Relaxed structures from a DFT study of an O vacancy near the interface of amorphous SiO2 on β-Ga2O3(-201)

They can include metastable forms and reference structures, such as a clean host or a free molecule. Learned potentials proposed many of the starting structures, and made any amorphous part.

A reaction's end (Ga60O155Si33), relaxed in r2SCAN:
248
Lattice="10.5862 0 0 0.3246 10.5813 0 0 0 27.0751" pbc="T T T"
Ga 4.124 6.841 0.31
Ga 8.008 0.593 0.399
Ga 10.285 2.881 0.657
Ga 1.778 4.761 0.699
O 3.532 5.168 0.841
O 9.804 1.096 0.855
O 5.851 7.176 0.913
O 8.067 9.393 0.922
O 1.45 3.023 1.124
O 8.983 6.522 1.058
O 2.098 0.328 1.237
O 10.778 8.877 1.281
O 6.962 1.633 1.449
O 3.07 8.004 1.398
Ga 6.395 8.839 1.362
O 4.137 2.376 1.502
O 6.308 4.46 1.476
O 5.159 10.118 1.548
O 9.09 3.843 1.594
O 0.856 5.976 1.706
Ga 4.571 4.088 2.236
Ga 0.172 0.074 2.293
Ga 7.46 3.234 2.338
Ga 6.601 6.096 2.333
Ga 9.053 8.457 2.295
Ga 5.334 1.215 2.381
Ga 2.495 2.093 2.429
Ga 1.514 7.544 2.428
Ga 3.555 9.614 2.441
Ga 9.711 5.454 2.543
O 7.222 7.991 3.005
O 0.811 1.522 3.32
O 1.739 9.309 3.329
O 9.551 10.044 3.294
O 2.988 3.69 3.403
O 7.966 5.285 3.448
O 5.089 5.678 3.384
O 10.039 7.275 3.437
O 3.518 0.747 3.499
O 5.797 2.862 3.499
O 6.386 0.088 3.675
O 8.552 2.264 3.687
O 0.145 4.377 3.746
O 4.571 8.537 3.706
O 2.337 6.544 3.806
Ga 8.052 0.593 4.203
Ga 10.254 2.675 4.214
Ga 1.857 4.824 4.246
Ga 4.069 6.866 4.279
Ga 6.225 9.037 4.308
Ga 1.597 9.402 5.216
Ga 5.617 3.026 5.319
Ga 7.786 5.182 5.287
Ga 9.94 7.314 5.302
Ga 3.474 0.915 5.359
O 7.312 3.519 5.88
O 9.459 5.645 5.9
O 1.03 7.777 5.863
O 3.261 9.807 5.851
O 0.123 0.058 5.965
O 5.161 1.35 5.954
O 6.568 6.371 5.986
O 7.931 0.663 6.101
O 2.297 2.134 6.09
O 10.119 2.81 6.083
O 4.45 4.226 6.09
O 1.687 4.913 6.107
O 3.856 7.012 6.119
O 8.733 8.51 6.065
O 6.084 9.136 6.151
Ga 9.525 10.062 6.961
Ga 0.735 1.583 7.097
Ga 8.329 2.455 7.103
Ga 2.906 3.662 7.136
Ga 10.519 4.545 7.116
Ga 5.036 5.762 7.117
Ga 2.083 6.655 7.092
Ga 7.179 7.815 7.067
Ga 4.231 8.776 7.157
Ga 6.148 0.302 7.294
O 9.531 1.209 8.079
O 3.274 5.402 8.13
O 0.529 6.091 8.121
O 5.449 7.519 8.102
O 2.668 8.185 8.114
O 4.799 10.337 8.132
O 6.817 1.921 8.21
O 1.118 3.317 8.166
O 8.974 3.954 8.18
O 10.404 8.97 8.237
O 1.701 0.483 8.317
O 6.112 4.722 8.313
O 8.244 6.813 8.283
O 3.933 2.607 8.39
Ga 9.935 7.291 8.824
Ga 7.785 5.138 8.926
Ga 1.519 9.391 8.868
Ga 3.364 0.952 8.996
Ga 5.6 3.08 8.989
Ga 7.344 9.869 9.629
Ga 9.32 1.315 9.936
Ga 3.118 5.524 9.994
Ga 5.281 7.668 9.99
Ga 0.934 3.426 10.053
O 9.066 10.229 10.344
O 7 8.14 10.364
O 4.818 5.955 10.472
O 0.391 1.767 10.572
O 2.62 3.873 10.622
O 9.805 7.319 10.667
O 4.146 8.901 10.668
O 1.284 9.428 10.685
O 5.944 0.338 10.771
O 3.114 1.15 10.796
O 5.61 3.244 10.834
O 7.652 5.214 10.782
O 2.002 6.768 10.753
O 10.338 4.582 10.933
O 8.296 2.293 11.261
Ga 7.955 7.077 11.582
Ga 10.162 9.194 11.553
Ga 0.469 6.19 11.698
Ga 5.735 4.92 11.828
Ga 2.659 8.365 11.751
Ga 1.463 0.698 11.907
Ga 6.404 1.787 11.91
Ga 4.652 10.44 11.92
Ga 3.532 2.796 12.027
Ga 8.744 4.152 12.002
O 8.657 8.639 12.485
O 10.34 0.171 12.612
O 6.35 6.508 12.601
O 2.92 10.003 12.68
O 4.755 1.579 12.769
O 4.185 4.418 12.85
O 0.697 7.87 12.812
Ga 9.096 1.419 12.928
O 1.908 2.305 12.936
O 8.959 5.969 12.935
O 1.405 5.16 13.014
O 3.637 7.284 12.998
O 6.973 3.746 13.166
O 5.671 9.381 13.169
O 7.451 0.757 13.331
O 9.668 3.109 13.354
Ga 7.451 9.524 13.497
Ga 3.08 5.688 13.592
Ga 0.827 3.544 13.74
Ga 5.369 7.648 13.716
Si 8.397 6.605 14.407
Si 0.544 7.909 14.444
O 7.352 7.867 14.518
Si 6.976 3.903 14.822
O 0.861 9.409 14.924
O 9.759 7.263 15.031
O 1.642 6.882 15.055
O 7.789 5.286 15.167
O 4.806 7.251 15.401
O 7.637 2.575 15.505
O 5.484 4.002 15.495
O 0.722 4.204 15.451
O 9.238 0.416 15.596
O 3.123 5.174 15.641
Si 1.484 5.517 15.943
Si 0.469 10.464 16.076
O 1.122 1.173 16.282
Si 8.081 1.288 16.369
O 3.214 2.81 16.418
Si 4.161 4.114 16.396
Si 4.832 8.055 16.756
O 3.888 9.401 16.828
O 6.835 0.374 16.876
O 6.359 8.503 17.147
Si 2.09 2.032 17.287
O 0.934 5.955 17.371
O 0.493 9.576 17.418
O 8.881 1.739 17.693
O 4.459 4.595 17.922
O 4.219 7.168 17.99
Si 6.731 9.822 17.993
O 2.987 1.08 18.211
O 8.05 4.157 18.166
O 1.268 2.978 18.325
Si 3.789 10.139 18.281
Si 10.735 6.294 18.747
O 9.113 6.443 18.68
Si 8.411 2.741 18.849
Si 4.841 5.929 18.801
O 6.443 6.151 18.801
O 5.343 10.168 18.819
Si 0.98 9.229 18.922
O 7.977 9.561 19.011
Si 7.87 5.484 19.081
O 2.569 9.458 19.133
O 0.721 7.684 19.286
O 7.045 2.202 19.55
Si 0.585 3.471 19.722
O 0.506 5.085 19.741
O 9.677 2.855 19.845
O 10.542 10.124 19.824
O 4.277 5.907 20.319
Si 8.995 9.821 20.256
O 7.877 4.997 20.626
Si 6.935 1.567 21.049
O 8.11 0.478 21.108
O 1.358 3.081 21.065
O 5.494 0.876 21.299
O 9.089 8.58 21.299
O 3.312 10.285 21.721
Si 4.375 5.601 21.926
Si 7.287 4.371 22.004
O 3.527 2.312 22.12
O 7.317 2.753 22.072
Si 4.124 0.831 22.158
O 5.721 4.736 22.153
Si 2.322 3.347 22.329
O 3.015 4.807 22.338
O 0.877 8.802 22.527
Si 9.814 8.678 22.754
Si 2.157 9.787 22.812
O 4.505 6.886 22.91
O 8.259 4.939 23.153
O 1.18 0.597 23.287
O 9.28 10.027 23.501
O 9.31 7.367 23.566
O 4.504 0.558 23.707
O 1.485 3.096 23.724
O 3.049 9.202 24.024
Si 8.267 6.234 24.121
O 6.729 6.649 24.255
Si 0.94 1.72 24.4
Si 5.22 7.201 24.365
O 5.533 8.788 24.593
Si 4.395 9.904 24.638
O 9.95 1.603 24.774
Si 9.01 0.247 24.904
O 8.729 5.801 25.592
O 4.29 6.713 25.58
O 7.694 0.729 25.68
O 1.705 1.41 25.811
O 9.932 9.685 25.912
O 4.1 10.438 26.14
O 0.245 7.219 26.316
O 1.811 9.367 26.349
Si 2.279 0.155 26.681
O 10.72 4.625 26.72
Si 0.378 8.771 26.702
Si 9.794 6.029 26.762

A reaction's end (Ga60H2O155Si33), relaxed in HSE06:
250
Lattice="10.5862 0 0 0.3246 10.5813 0 0 0 27.0751" pbc="T T T"
Ga 4.115 6.848 0.308
Ga 8.014 0.604 0.356
Ga 10.283 2.905 0.631
Ga 1.791 4.759 0.661
O 9.799 1.128 0.806
O 3.541 5.166 0.82
O 5.833 7.188 0.902
O 8.059 9.409 0.868
O 8.996 6.533 1.016
O 1.449 3.031 1.096
O 2.071 0.326 1.204
O 10.778 8.898 1.233
Ga 6.392 8.853 1.313
O 6.954 1.65 1.386
O 3.048 8.005 1.389
O 4.133 2.386 1.471
O 6.32 4.494 1.455
O 5.141 10.115 1.518
O 9.089 3.869 1.564
O 0.864 5.977 1.637
Ga 4.583 4.095 2.199
Ga 9.058 8.483 2.249
Ga 0.181 0.093 2.25
Ga 5.333 1.216 2.321
Ga 7.458 3.24 2.281
Ga 6.604 6.119 2.325
Ga 2.49 2.106 2.392
Ga 1.48 7.543 2.422
Ga 3.54 9.604 2.431
Ga 9.717 5.468 2.501
O 7.23 8.013 2.935
O 9.541 10.088 3.204
O 0.795 1.544 3.295
O 10.119 7.288 3.331
O 1.711 9.319 3.326
O 3.474 0.747 3.438
O 5.802 2.893 3.429
O 3.002 3.68 3.397
O 7.987 5.366 3.448
O 5.101 5.687 3.386
O 6.382 0.104 3.611
O 8.543 2.293 3.635
O 0.157 4.393 3.711
O 4.582 8.542 3.676
O 2.343 6.527 3.768
Ga 8.051 0.614 4.14
Ga 10.234 2.703 4.187
Ga 1.866 4.818 4.232
Ga 4.06 6.885 4.255
Ga 6.256 9.039 4.251
Ga 5.584 3.154 5.222
Ga 9.979 7.285 5.196
Ga 1.5 9.432 5.227
Ga 3.352 0.959 5.272
Ga 7.785 5.274 5.295
O 8.7 8.492 5.652
O 5.021 1.496 5.802
O 1.041 7.755 5.836
O 3.178 9.862 5.837
O 7.267 3.604 5.859
O 9.491 5.649 5.88
O 10.569 0.005 6.036
O 7.823 0.771 6.012
O 2.218 2.145 6.095
O 10.081 2.815 6.058
O 4.441 4.298 6.09
O 1.686 4.919 6.095
O 6.615 6.473 6.052
O 3.86 7.052 6.096
O 6.005 9.251 6.07
Ga 6.034 0.453 6.965
Ga 8.286 2.464 7.047
Ga 9.246 9.911 7.016
Ga 0.639 1.535 7.077
Ga 2.888 3.681 7.104
Ga 10.507 4.548 7.106
Ga 5.08 5.84 7.096
Ga 2.087 6.68 7.08
Ga 7.329 8.03 7.069
Ga 4.24 8.83 7.085
O 9.463 1.258 8.087
O 6.723 1.875 8.128
O 3.272 5.436 8.113
O 5.447 7.603 8.074
O 2.711 8.215 8.114
O 4.839 10.429 8.054
O 1.087 3.32 8.153
O 8.937 3.943 8.162
O 0.557 6.068 8.153
O 10.448 8.901 8.23
O 1.676 0.506 8.345
O 8.281 6.788 8.298
O 3.894 2.649 8.401
O 6.076 4.741 8.359
Ga 9.949 7.267 8.85
Ga 1.512 9.393 8.835
H 7.24 9.886 8.791
Ga 7.772 5.145 8.894
Ga 3.353 0.974 8.969
Ga 5.582 3.073 8.976
H 6.677 10.24 9.195
Ga 9.315 1.334 9.907
Ga 3.091 5.553 9.946
Ga 5.257 7.715 9.899
Ga 0.929 3.426 10.008
O 6.992 7.998 10.407
O 9.204 10.207 10.351
O 4.773 6.027 10.47
O 0.376 1.785 10.591
O 2.587 3.919 10.619
O 9.798 7.324 10.731
O 4.255 8.962 10.738
O 1.344 9.428 10.696
O 3.153 1.173 10.806
O 7.64 5.158 10.805
O 2.019 6.796 10.791
Ga 7.515 9.703 10.788
O 5.579 3.246 10.861
O 10.345 4.585 10.929
O 5.988 0.394 11.168
O 8.301 2.251 11.302
Ga 7.937 6.954 11.631
Ga 10.255 9.156 11.613
Ga 0.485 6.189 11.691
Ga 2.737 8.402 11.701
Ga 5.659 4.964 11.764
Ga 1.463 0.715 11.881
Ga 8.782 4.088 11.939
Ga 3.482 2.838 12.011
Ga 4.634 10.521 12.106
Ga 6.348 1.962 12.194
O 8.439 8.82 12.33
O 10.358 0.156 12.646
O 6.336 6.452 12.676
O 2.905 10.021 12.704
O 4.155 4.46 12.833
Ga 9.108 1.403 12.938
O 4.653 1.673 12.918
O 1.873 2.324 12.918
O 0.583 7.865 12.865
O 1.38 5.174 13.028
O 8.939 5.976 12.969
O 3.609 7.316 13.023
O 6.942 3.615 13.232
O 5.673 9.395 13.335
O 9.656 3.111 13.353
O 7.495 0.753 13.502
Ga 3.051 5.711 13.596
Ga 0.809 3.552 13.743
Ga 5.335 7.632 13.719
Ga 7.449 9.539 13.741
Si 8.421 6.542 14.464
Si 0.539 7.864 14.496
O 7.447 7.848 14.556
Si 6.967 3.839 14.878
O 0.841 9.362 14.97
O 1.671 6.848 15.055
O 9.79 7.163 15.103
O 7.776 5.23 15.18
O 4.85 7.217 15.416
O 5.48 3.952 15.536
O 0.729 4.192 15.456
O 7.655 2.554 15.597
O 9.252 0.373 15.671
O 3.131 5.144 15.669
Si 1.5 5.489 15.963
Si 0.482 10.421 16.129
O 1.141 1.12 16.321
Si 8.099 1.253 16.432
O 3.211 2.781 16.45
Si 4.157 4.081 16.431
Si 4.861 8.016 16.774
O 3.914 9.355 16.847
O 6.845 0.33 16.895
O 6.386 8.469 17.153
Si 2.109 1.983 17.321
O 0.948 5.946 17.38
O 0.523 9.519 17.453
O 8.885 1.689 17.761
O 4.465 4.562 17.95
O 4.254 7.129 18.002
Si 6.748 9.778 18.015
O 3.023 1.032 18.223
O 8.103 4.13 18.187
Si 3.811 10.089 18.3
O 1.281 2.919 18.352
O 9.137 6.415 18.706
Si 4.868 5.892 18.821
O 6.469 6.102 18.804
Si 10.756 6.263 18.766
O 5.362 10.111 18.837
Si 8.432 2.722 18.894
Si 1.002 9.186 18.958
O 7.996 9.523 19.02
Si 7.897 5.451 19.104
O 2.59 9.418 19.151
O 0.749 7.643 19.32
O 7.053 2.213 19.582
Si 0.607 3.434 19.744
O 0.533 5.044 19.737
O 10.558 10.089 19.836
O 9.7 2.828 19.881
O 4.308 5.887 20.334
Si 9.009 9.796 20.265
O 7.89 4.958 20.64
O 8.118 0.461 21.095
Si 6.945 1.552 21.068
O 1.394 3.06 21.074
O 5.507 0.86 21.297
O 9.103 8.556 21.3
O 3.328 10.277 21.713
Si 4.399 5.582 21.941
Si 7.3 4.344 22.024
O 3.553 2.298 22.132
O 7.33 2.727 22.1
Si 4.139 0.814 22.16
O 5.738 4.71 22.163
Si 2.35 3.333 22.34
O 3.038 4.792 22.341
O 0.891 8.794 22.522
Si 9.832 8.659 22.753
Si 2.173 9.777 22.805
O 4.53 6.868 22.914
O 8.273 4.926 23.158
O 1.207 0.591 23.269
O 9.287 10.01 23.475
O 9.327 7.348 23.553
O 4.531 0.532 23.698
O 1.502 3.088 23.719
O 3.069 9.186 24.004
Si 8.281 6.225 24.12
O 6.747 6.648 24.248
Si 0.945 1.711 24.379
Si 5.236 7.187 24.373
O 5.54 8.773 24.606
Si 4.405 9.89 24.633
O 9.953 1.597 24.715
Si 9.017 0.246 24.869
O 7.704 0.734 25.634
O 8.744 5.79 25.581
O 4.3 6.7 25.576
O 1.696 1.404 25.79
O 9.946 9.696 25.876
O 4.092 10.445 26.118
O 0.248 7.226 26.271
O 1.816 9.36 26.307
Si 2.269 0.149 26.657
O 0.146 4.621 26.68
Si 9.817 6.031 26.743
Si 0.382 8.773 26.667

A reaction's end (Ga60H2O155Si33), relaxed in HSE06:
250
Lattice="10.5862 0 0 0.3246 10.5813 0 0 0 27.0751" pbc="T T T"
Ga 4.15 6.828 0.314
Ga 8.03 0.575 0.376
Ga 10.308 2.871 0.634
Ga 1.811 4.738 0.659
O 9.818 1.094 0.825
O 3.563 5.148 0.818
O 5.867 7.168 0.926
O 8.084 9.383 0.908
O 9.008 6.48 1.019
O 1.474 3.007 1.092
O 2.097 0.307 1.213
O 10.791 8.871 1.254
O 6.978 1.616 1.419
O 3.09 7.985 1.403
Ga 6.418 8.829 1.365
O 4.158 2.362 1.482
O 6.342 4.457 1.466
O 5.172 10.098 1.544
O 9.118 3.814 1.593
O 0.893 5.95 1.652
Ga 4.601 4.074 2.204
Ga 0.197 0.072 2.263
Ga 5.353 1.198 2.349
Ga 7.478 3.207 2.305
Ga 6.628 6.086 2.33
Ga 9.076 8.476 2.295
Ga 2.512 2.084 2.395
Ga 1.515 7.52 2.413
Ga 3.571 9.59 2.443
Ga 9.742 5.436 2.494
O 7.252 8 2.989
O 0.818 1.525 3.294
O 10.128 7.259 3.342
O 1.746 9.296 3.318
O 9.569 10.065 3.256
O 3.018 3.666 3.39
O 8.008 5.326 3.441
O 5.118 5.666 3.382
O 3.502 0.733 3.46
O 5.817 2.866 3.453
O 6.405 0.086 3.655
O 8.557 2.254 3.684
O 0.175 4.37 3.72
O 4.615 8.531 3.712
O 2.369 6.515 3.776
Ga 8.067 0.582 4.203
Ga 10.259 2.678 4.192
Ga 1.887 4.803 4.23
Ga 4.09 6.862 4.262
Ga 6.271 9.037 4.314
Ga 10.014 7.243 5.199
Ga 1.57 9.394 5.207
Ga 3.399 0.933 5.302
Ga 5.607 3.106 5.253
Ga 7.809 5.21 5.278
O 8.766 8.454 5.727
O 5.079 1.438 5.837
O 1.069 7.739 5.828
O 3.237 9.819 5.822
O 7.304 3.548 5.853
O 9.502 5.615 5.872
O 0.067 0.009 5.982
O 6.614 6.413 6.001
O 7.868 0.65 6.105
O 2.256 2.127 6.098
O 10.105 2.789 6.064
O 4.459 4.266 6.091
O 1.705 4.902 6.091
O 3.886 7.031 6.103
O 6.109 9.22 6.158
Ga 9.434 9.912 6.92
Ga 7.315 7.883 7.026
Ga 6.004 0.459 7.143
Ga 0.677 1.546 7.089
Ga 8.311 2.443 7.077
Ga 2.904 3.669 7.113
Ga 10.524 4.532 7.11
Ga 5.074 5.811 7.108
Ga 2.102 6.659 7.083
Ga 4.25 8.803 7.122
H 8.125 9.184 7.808
O 4.736 10.425 8.047
O 9.485 1.21 8.076
O 6.735 1.964 8.126
O 3.284 5.422 8.116
O 0.558 6.069 8.125
O 5.484 7.581 8.078
O 2.709 8.193 8.108
O 1.105 3.314 8.155
O 8.963 3.932 8.165
O 10.477 8.904 8.194
O 1.664 0.495 8.34
O 6.098 4.751 8.34
O 8.295 6.76 8.259
O 3.908 2.639 8.402
H 6.941 10.237 8.654
Ga 9.957 7.27 8.828
Ga 7.792 5.128 8.909
Ga 1.535 9.379 8.859
Ga 3.319 0.988 9
Ga 5.574 3.112 9.005
Ga 9.331 1.338 9.913
Ga 5.267 7.712 9.932
Ga 0.936 3.441 10.024
Ga 3.104 5.556 9.963
Ga 7.326 9.915 10.128
O 6.994 8.119 10.385
O 9.118 10.239 10.356
O 4.795 6.014 10.453
O 0.39 1.791 10.571
O 2.603 3.916 10.615
O 9.808 7.326 10.681
O 4.2 8.955 10.697
O 1.303 9.429 10.689
O 3.123 1.187 10.816
O 7.651 5.21 10.78
O 2.018 6.799 10.767
O 5.588 3.273 10.863
O 10.353 4.604 10.914
O 5.941 0.423 11.096
O 8.308 2.3 11.262
Ga 7.955 7.06 11.603
Ga 10.192 9.184 11.589
Ga 0.486 6.209 11.687
Ga 2.705 8.401 11.726
Ga 5.678 4.974 11.788
Ga 1.454 0.728 11.899
Ga 8.774 4.146 11.941
Ga 3.478 2.853 12.042
Ga 4.631 10.517 12.07
Ga 6.348 1.945 12.161
O 8.595 8.695 12.439
O 10.341 0.186 12.613
O 6.341 6.5 12.619
O 2.898 10.03 12.694
O 4.153 4.479 12.837
O 0.647 7.872 12.831
Ga 9.091 1.434 12.899
O 4.654 1.673 12.9
O 1.861 2.34 12.926
O 8.93 5.963 12.936
O 1.387 5.184 13.02
O 3.627 7.324 13.018
O 6.918 3.647 13.206
O 9.644 3.132 13.337
O 5.657 9.409 13.283
O 7.475 0.778 13.427
Ga 3.051 5.734 13.608
Ga 7.45 9.542 13.562
Ga 0.792 3.574 13.741
Ga 5.366 7.65 13.736
Si 8.38 6.572 14.412
Si 0.518 7.887 14.46
O 7.369 7.854 14.519
Si 6.947 3.861 14.855
O 0.82 9.385 14.943
O 9.748 7.21 15.042
O 7.754 5.253 15.149
O 1.634 6.87 15.057
O 4.815 7.228 15.417
O 5.459 3.975 15.522
O 0.703 4.21 15.453
O 7.624 2.564 15.567
O 9.229 0.393 15.651
O 3.105 5.164 15.661
Si 1.471 5.509 15.955
Si 0.456 10.437 16.107
O 1.119 1.135 16.313
Si 8.075 1.269 16.412
O 3.188 2.802 16.438
Si 4.137 4.101 16.418
Si 4.839 8.03 16.772
O 3.892 9.369 16.842
O 6.827 0.354 16.905
O 6.363 8.482 17.153
Si 2.089 1.999 17.309
O 0.922 5.953 17.377
O 0.498 9.533 17.433
O 8.871 1.716 17.734
O 4.446 4.58 17.939
O 4.233 7.148 18.009
Si 6.727 9.794 18.01
O 3.008 1.052 18.21
O 8.07 4.142 18.183
O 1.267 2.934 18.349
Si 3.791 10.107 18.291
O 9.117 6.423 18.709
Si 4.847 5.905 18.817
O 6.448 6.118 18.808
Si 10.737 6.275 18.762
O 5.34 10.127 18.834
Si 8.416 2.732 18.879
Si 0.979 9.201 18.938
O 7.97 9.531 19.024
Si 7.875 5.462 19.1
O 2.564 9.442 19.141
O 0.73 7.658 19.307
O 7.047 2.206 19.577
Si 0.59 3.448 19.738
O 0.52 5.059 19.738
O 10.535 10.098 19.823
O 9.683 2.843 19.868
O 4.292 5.884 20.335
Si 8.992 9.798 20.261
O 7.87 4.966 20.636
O 8.107 0.457 21.107
Si 6.938 1.55 21.064
O 1.368 3.071 21.077
O 5.498 0.862 21.299
O 9.097 8.559 21.298
O 3.327 10.266 21.715
Si 4.387 5.576 21.939
Si 7.289 4.342 22.016
O 3.532 2.291 22.12
O 7.321 2.727 22.095
Si 4.13 0.813 22.157
O 5.726 4.705 22.166
Si 2.334 3.33 22.337
O 3.028 4.787 22.348
O 0.892 8.785 22.516
Si 9.833 8.652 22.746
Si 2.171 9.769 22.802
O 4.526 6.859 22.918
O 8.268 4.917 23.15
O 1.197 0.58 23.266
O 9.336 7.336 23.546
O 9.294 9.996 23.489
O 4.514 0.539 23.701
O 1.498 3.075 23.726
O 3.061 9.185 24.011
Si 8.289 6.215 24.109
O 6.758 6.65 24.247
Si 0.949 1.694 24.384
Si 5.246 7.185 24.365
O 5.543 8.774 24.581
Si 4.404 9.886 24.628
O 9.96 1.578 24.742
Si 9.024 0.225 24.885
O 8.758 5.771 25.568
O 4.327 6.701 25.584
O 7.713 0.707 25.658
O 1.707 1.376 25.792
O 9.953 9.672 25.894
O 4.105 10.42 26.125
O 0.258 7.202 26.288
O 1.826 9.335 26.331
Si 2.283 0.126 26.664
O 0.155 4.595 26.69
Si 9.822 6.003 26.737
Si 0.39 8.749 26.683
